- TlAgMgSe2 (Cmme, no. 67): r2SCAN+rVV10 theoretical smallest direct band-gap energy Eg,dir 1.55 eV, theoretical Eg (with SOC) 1.30 eV